| formula | space group | system | theory | density of states N(E) averaged over approximately EF ± 0.2 eV [states/eV per atom] |
|---|---|---|---|---|
| intermetallic Ti₃TaNb₂Ru₆(10-10) | P-3m1 | film 7.6 angstroms in thickness | DFT-r2SCAN | 0.690 |